Formula & Symmetry & Case & Method & Remark & Result \\
\hline
4H-SiC & P63mc & Al on Si's site, on the 2b site with 4 C neighbours at a mean 1.89 Å, with the pure elements as reservoirs & r2SCAN with HSE06 band edges & not checked against measurements & formation energy with Fermi level in mid gap 0.78 eV; most stable charge with Fermi level in mid gap -1 e \\
monoclinic zirconium dioxide & - & N at an interstitial site, lowest-energy configuration for each charge state & DD-r2SCAN & not checked against measurements & relaxation volume (charge +2, Fermi level at the valence band top) 3.5 Å³; relaxation volume (charge +2, Fermi level at the conduction band bottom) 4.1 Å³ \\
Ag at the Cu(111)/α-Al$_2$O$_3$(0001) coincidence interface with Al-terminated α-Al$_2$O$_3$ & - & one impurity atom per 0.72 nm², near-coincidence match of 13:4 surface cells, in-plane rotation 13.9°, misfit accommodated by straining Al$_2$O$_3$ -4.2% and -4.2% & r2SCAN & not checked against measurements; an idealized interface, with no sites tried inside the Al2O3; the cell's two interfaces act on each other across the thin layer; the fracture surfaces are metastable & free-surface segregation energy from a substitutional site in bulk Cu (negative if bound) (solute on the Cu fracture surface) -1.00 eV \\
alpha-quartz silica & P3$_2$21, no. 154 & H at an interstitial site next to the O self-interstitial, spin-polarized, total moment 1 μB at charge state 0 and 0 μB at charge state -1, not the lowest-energy structure but a metastable one at charge state 0 & DD-r2SCAN & such values missed their lab check & relaxation energy (charge 0, from the geometry of charge -1) 2.49 eV; relaxation energy (charge -1, from the geometry of charge 0) 3.14 eV \\